Computed values

At the r2SCAN+D3(BJ) level, ordered HfSe$_{1.75}$S$_{0.25}$ [Pm] shows a V/N of 25.2 Å3/atom.
At the HISS level, vacancy-ordered double perovskite Rb2SnBr6 [Fm-3m] shows a V/N of 34.8 Å3/atom.
According to DFT-PBEsol, a (10$\bar{1}$1)-oriented surface of Pt$_2$Sn$_5$ [R$\bar{3}$m] (d$_{slab}$ = 11.7 Å) has a WF of 4.22 eV.
At the DFT-HSE06 level, I$_{\mathrm{Se}}$ (6-fold site) in SrCaMnSe$_3$ [Cmcm] (1 out of 18) (remark: not the ground state; doubtful: it includes the strain energy of another functional's geometry) shows a substitution energy of 2.41 eV.
At the DFT-r2SCAN level, Ba3SrAg4As2Sb2 [Cm] shows an average distance d$_{avg}$ from Ba to the 12 nearest atoms of 3.557 angstrom and an average distance d$_{avg}$ from Sr to the 12 nearest atoms of 3.495 angstrom.
At the DFT-HSE06 level, a (100)-oriented surface of TlSe-type In$_{0.5}$Ga$_{0.5}$Se [I4/mcm] (d$_{slab}$ = 4.1 Å) (remark: doubtful: it includes the strain energy of another functional's geometry) shows a surface energy σ of 0.24 J/m^2.
At the DFT-r2SCAN level, a (10$\bar{1}$0) slab of ScPd$_2$Sn (around 12 Å in thickness, indices relative to the ordered structure's axes, outermost Pd exchanged for Ag) shows a calculated band gap of 0.00 eV.
According to HISS, a neutral S vacancy (next to 1 Sc and 5 Y) in Y4ScS5 [I4/mmm] (50-atom cell) has an average DOS within approximately ±0.4 eV of the Fermi level of 0.393 states/eV per atom.
According to DFT-PBEsol, Hf substituting for Y in fergusonite YNbO4 [C2/c] (1 in 8) (remark: doubtful: two programs disagree under PBEsol) has a substitution energy of 1.91 eV.
At the DFT-PBEsol level, Ba$_6$As$_4$BiSb [P31m] shows a V/N of 37.8 Å3/atom.
According to r2SCAN+SOC, LaZnIn [P6$_3$mc] has an average DOS within approximately ±0.4 eV of the Fermi level of 0.252 states/eV per atom.
At the r2SCAN+rVV10 level, CoAlGe [P4/nmm] shows an average DOS within approximately ±0.4 eV of the Fermi level of 0.361 states/eV per atom, a spin polarization around the Fermi energy of 19.88 % and a largest on-site spin moment of 0.646 μB.
According to DFT-r2SCAN, Ti$_{\mathrm{V}}$ in VWSn [I4/mmm] (1 out of 10) has an a of 3.195 angstrom, a lattice parameter c of 21.21 angstrom, an average bond length at the dopant site (13 nearest neighbors) of 2.918 angstrom and a per-atom volume change ΔV/V$_0$ of 0.625 %.
According to vdW-DF-C09, a (001)-oriented surface of CoPt$_4$Cu$_5$ [P$\bar{1}$] (d$_{slab}$ = 11.3 Å) (remark: doubtful: it includes the strain energy of another functional's geometry) has a surface energy σ of 2.48 J/m^2.
According to DFT-r2SCAN, neutral V$_{\mathrm{N}}$ (next to 2 Al and 2 Ga) in ordered Ga$_{0.25}$Al$_{0.75}$N [P$\bar{4}$m2] (32-atom cell, chemical potentials of the pure elements) has a defect formation energy of 5.07 eV.
According to DFT-PBEsol, a (100) slab of CoPt$_2$Ni$_4$ (around 8 Å in thickness, indices relative to the ordered structure's axes, outermost Pt exchanged for Au) has a mean nearest-neighbour (NN) spacing of 2.472 angstrom, a vertical height h between the lowest and highest atoms of 7.939 angstrom and a distance from a substituted site to the nearest host atom in the film of 2.593 angstrom.